DFT results

wz-AlN with a cation-site In concentration of 8.33%, (0001) film, ε$_{xx}$ = ε$_{yy}$ = 0%, single SQS cell (Al$_{44}$In$_4$N$_{48}$)
functional: DFT (LDA)
remark: the same calculation in HSE06 missed its lab check
theoretical electronic band gap (counting any defect levels): 3.60 eV

Zn-Hf co-doped h-BN-like GaN (8.33% Zn, 8.33% Hf of cation sites), constrained to be planar, no applied stress, one SQS realization with cell contents Ga$_{40}$Zn$_4$Hf$_4$N$_{48}$
functional: HSE06 on r²SCAN+rVV10 geometries
remark: this method missed its lab check
theoretical electronic band gap (counting any defect levels): 2.51 eV

Ruddlesden-Popper form of Sr$_4$Ti$_3$O$_{10}$, (001) film clamped to the lattice of SrMoO3, space group Aea2
functional: DD-PBE0 on r²SCAN+rVV10 geometries
remark: not checked against measurements; its symmetry isn't settled
theoretical electronic band gap: 3.65 eV

polar orthorhombic (Pca21) ZrO2 with Sc on 6.25% of the cation sites and compensating vacancies on 1.56% of the O sites, (111) film at 0% biaxial strain, one quasi-random Zr30Sc2O63 cell, uniform polarization reversal with the polar and spacer layers swapping roles
functional: HSE06 on r²SCAN+rVV10 geometries
theoretical electronic band gap (at the transition state): 5.33 eV

boron- and gadolinium-codoped wurtzite AlN, with 12.5% and 12.5% of cation sites occupied, respectively, no applied stress, one SQS realization with cell contents Al$_{36}$B$_6$Gd$_6$N$_{48}$
functional: DFT (LDA)
remark: the same calculation in HSE06 missed its lab check; 4f levels left out
theoretical electronic band gap (counting any defect levels): 2.66 eV

Cd-doped SrTiO$_3$ perovskite (1 Cd replacing Sr per 8 f.u.), C2, zero stress
functional: DFT (PBEsol)
remark: not checked against measurements
theoretical electronic band gap: 2.17 eV

wz-AlN with a cation-site Ga concentration of 33.3%, zero stress, one Al$_{32}$Ga$_{16}$N$_{48}$ SQS supercell, coherent switching path through the planar layered-hexagonal structure
functional: HSE06 on r²SCAN+rVV10 geometries
theoretical electronic band gap (at the transition state): 3.94 eV

anatase TiO$_2$:Ba,Ta (1 Ba and 2 Ta at Ti sites, 16-formula-unit cell), lowest in energy of the arrangements tried, cell shape and volume relaxed, space group P1
functional: DD-PBE0 on r²SCAN+rVV10 geometries
remark: not checked against measurements
theoretical electronic band gap: 3.29 eV

rutile TiO2 with 2 Sc for Ti and 1 O vacancy in 8 formula units, lowest arrangement found, stress-free, space group Imm2
functional: HSE06 on r²SCAN+rVV10 geometries
remark: not checked against measurements
theoretical electronic band gap: 3.93 eV

ZrO$_2$:Ge (Pca2₁, Ge on 6.25% of cation sites), (111) epitaxial film, biaxial strain of -2%, alloy modelled by one Zr$_{30}$Ge$_2$O$_{64}$ SQS, spatially uniform switching via a tetragonal structure
functional: HSE06 on r²SCAN+rVV10 geometries
theoretical electronic band gap (at the transition state): 5.55 eV

gallium and niobium co-doped tetragonal-phase ZrO$_2$ (P42/nmc), at 3.12% and 3.12% of cation sites, respectively, no applied stress, one SQS realization with cell contents Zr$_{30}$GaNbO$_{64}$
functional: HSE06 on r²SCAN+rVV10 geometries
remark: not checked against measurements
theoretical electronic band gap (counting any defect levels): 4.88 eV

lithium- and phosphorus-codoped wurtzite GaN, with 8.33% and 8.33% of cation sites occupied, respectively, no applied stress, one SQS realization with cell contents Ga$_{40}$Li$_4$P$_4$N$_{48}$
functional: DFT (PBEsol)
remark: the same calculation in HSE06 missed its lab check
theoretical electronic band gap (counting any defect levels): 0.80 eV

calcium- and hafnium-codoped wurtzite AlN, with 12.5% and 12.5% of cation sites occupied, respectively, no applied stress, one SQS realization with cell contents Al$_{36}$Ca$_6$Hf$_6$N$_{48}$
functional: HSE06 on r²SCAN+rVV10 geometries
remark: this method missed its lab check
theoretical electronic band gap (counting any defect levels): 2.91 eV

6.25 cat.% Y-doped monoclinic (P21/c) ZrO$_2$ with charge-compensating vacancies on 1.56% of the oxygen sites and the dopants filling consecutive cation planes perpendicular to the c axis of the polar phase, fully relaxed Zr$_{30}$Y$_2$O$_{63}$ supercell
functional: HSE06 on r²SCAN+rVV10 geometries
remark: not checked against measurements
theoretical electronic band gap (counting any defect levels): 5.14 eV

perovskite modification of LaLuO$_3$, P21/m phase, (001) film, biaxial strain of -1%
functional: DD-PBE0 on r²SCAN+rVV10 geometries
remark: not checked against measurements; 4f levels left out
theoretical electronic band gap: 6.96 eV

nonpolar orthorhombic Pbcn polymorph of Hf$_{0.5}$Zr$_{0.5}$O$_2$ in which Ga occupies 6.25% of the metal positions and F occupies 3.12% of the anion positions, no applied stress, one SQS realization with cell contents Hf$_{15}$Zr$_{15}$Ga$_2$O$_{62}$F$_2$
functional: HSE06 on r²SCAN+rVV10 geometries
remark: not checked against measurements
theoretical electronic band gap (counting any defect levels): 6.10 eV